Calculated properties

At the DFT (r2SCAN) level, ordered In0.25Ga0.75As [P-43m, no. 215] shows a density of 5.363 g/cm3, a ⟨d_NN⟩ of 2.488 Å, a unit-cell parameter a of 5.780 Å and a ⟨d⟩ from the Ga site to its 4 NNs of 2.473 Å.